Calculated properties

1. bare Co(0001), surface Co atom (bonded to 9 Co, and to N of the adsorbate; 0.2 Å above the adsorbate-free surface's top heavy atom) beside reacted SiMe3(NHSiMe3) (split into C5H16NSi2 (on Co) and CH3 (on Co)), coverage 0.68 per nm²: r2SCAN ΔSCF on r2SCAN+rVV10 geometries (remark: its lab check passed, but had no case like this; its calibration, in a metal, may not carry over; other products may be lower; about the mean of a spin-split line) Co 2p3/2 binding energy (referenced to the Fermi level, calibrated to one measured line) 778.30 eV
2. (0001)-oriented α-Al2O3 with its surface hydroxylated to 15.3 bridging OH per nm², Co atom (in C2CoO2; bonded to 2 C, and to 2 O of the surface) of the adsorbed product of the step O-H* + CoCp(CO)2 → O-Co(CO)2* + CpH, adsorbed at an areal density of 0.73/nm²: PBEsol ΔSCF on r2SCAN+rVV10 geometries (remark: its lab check passed, but had no case like this; its calibration, in a metal, may not carry over; the product may have lower forms; less sure, as electrons probably drifted into a level that the hole pulls down; less sure for a transition metal in a compound) Co 2p3/2 BE (vs. E_vac of the adsorbate-free surface, one-point calibration to experiment) 784.73 eV